Computed values

Ge(111) with a monolayer of H (one on each outermost Ge atom), etch step (*Ge)GeBr3 → *GeBr + GeBr2(g) (GeBr2 leaving), 1.25 nm² cell | HSE06-D3(BJ)//r²SCAN+rVV10 (remark: its k-points omit Γ, so the gap may be too wide) | lowest unoccupied energy level of the slab relative to vacuum after the reaction step and removal of any gaseous product: -3.35 eV
SiO2(101) (α-cristobalite, 4.9 single silanols/nm²), reaction O-SiHMe2* + H2O → O-SiMe2(OH)* + H2 (co-reactant's ligand exchange; following O-H* + SiH2Me2 → O-SiHMe2* + H2; the grafted Si is bonded to one O of the surface), 1.63 nm² cell | HSE06-D3(BJ)//r²SCAN+rVV10 | slab LUMO energy relative to vacuum after the reaction step (any gaseous product removed): -1.21 eV
Si(110) with a monolayer of H (one on each outermost Si atom), etch step (*Si)(*SiH)2Si• + CH3Cl(g) → (*Si)(*SiH)2SiCl + CH3(g) (the dangling bond taking Cl from CH3Cl), 1.25 nm² cell | HSE06-D3(BJ)//r²SCAN+rVV10 (remark: its k-points omit Γ, so the gap may be too wide) | lowest unoccupied energy level of the slab relative to vacuum after the reaction step and removal of any gaseous product: -3.20 eV
Si0.5Ge0.5(100)-(2×1):H (one H per dimer atom), etch step (*Si)2Si(OH)2 + H2O(g) + H2O(g) → (*Si)Si(OH)3 + *SiH + H2O(g) (H2O breaking the Si-Si back bond, with a second H2O as the proton's relay; once the site has reacted with 1 H2O), at the Si that starts bonded to O at 1.64, O at 1.65, Si at 2.36 and Si at 2.36 Å, whose 2.36 Å bond breaks, 1.22 nm² cell | r²SCAN+rVV10 (remark: its k-points omit Γ, so the gap may be too wide; one random arrangement of the alloy) | lowest unoccupied energy level of the slab relative to vacuum after the reaction step and removal of any gaseous product: -3.34 eV